Simulation summary

At the r²SCAN on HSE06 geometries level, Ca on Ga's site next to S on N's site in wurtzite GaN [P63mc] (charge +1, spin 1/2, about Cs symmetry) shows a total net spin on calcium atoms of 0.04 electrons, a total net spin on gallium atoms of -0.02 electrons, a total net spin on nitrogen atoms of 0.98 electrons and a total net spin on sulfur atoms of 0.01 electrons.